Calculated properties

| Formula | Symmetry | System | Method | Remark | Direction-averaged hole mass mh (harmonic mean) [m_0] |
|---|---|---|---|---|---|
| Sr2HfZrS6 | I4/m | - | PBE | doubtful | 0.305 |
| ordered WS1.5Se0.5 | Cm | freestanding sheet, 2 layers | PBE+D3(BJ) | - | 0.949 |